DFT results

Calculations on Mg2SiO4 [#12] (at 7.5 GPa) with DFT (LDA) (remark: doubtful: it includes the strain energy of another functional's geometry) yield a H − H(Pnma) of 248.5 meV/atom.
Calculations on PdSi [Fm-3m] (at 1.5 GPa) with PET-OMat-S (machine-learned potential) yield a H − H(Pnma) of 415.8 meV/atom.
Calculations on PtSi [#225] (at 12 GPa) with PET-MAD-S 1.6 (machine-learned potential) yield a H − H(Pnma) of 424.6 meV/atom.